Computed values

compound; system; method; remark; core-level Sb 3d5/2 binding-energy shift (relative to Sb bonded to 3 H in gaseous SbH3) [eV]
gaseous trimethylantimony (SbMe3); Sb atom (bonded to 3 C), isolated molecule; RPBE ΔSCF on r2SCAN+rVV10 geometries; its lab check passed, but lacked some of these elements; -1.18